Crystal	Symmetry	Functional	Magnetic moment [μ_B/atom]
chromium(II,III) fluoride	No. 69	PBE	0.00
NaNi3O5	No. 11	r2SCAN+U	0.33